Simulation summary

Within r²SCAN+rVV10, the reaction B2H6(g) → BH3* + BH3(g) (dissociative adsorption; one BH3 stays on the C atom) at the two atoms of one dimer (bare Si and bare C) on H-terminated Si(001)-(2×1) except at the reaction site (2.36 nm² surface cell) (remark: the saddle covers only part of the step) is found to have a R(B-C) in the transition-state geometry, new bond of 2.47 angstrom, a TS bond length of the B–B bond that is cleaved of 1.78 angstrom, a R(B-H) in the transition-state geometry, shorter of the two bonds broken of 1.32 angstrom, a R(B-H) in the transition-state geometry, longer of the two bonds broken of 1.46 angstrom and a lower bound on the size of the imaginary frequency along the reaction coordinate at the TS of 228 1/cm.